Computed values

compound  space group  system  functional  ⟨vF⟩ [×10⁵ m/s]
YIrSi₃  #107  r²SCAN geometry  DFT-r2SCAN  7.21
LaPtGa  #62  r²SCAN geometry, b < a < c setting  DFT-r2SCAN  4.34
CaNi2As2  I4/mmm  r2SCAN structure  LAK  5.71
Zr₅Al₃C  #193  r²SCAN geometry  r²SCAN with spin–orbit coupling  3.87
ScPdGe  #189  r²SCAN geometry  DFT-PBEsol  3.94
LuAgPb  P-62m  r2SCAN structure  r²SCAN with spin–orbit coupling  4.19
FeSi-type RhGe  -  r²SCAN geometry  DFT-PBEsol  3.44
CsK₂  #194  r²SCAN geometry  DFT-HSE06  6.12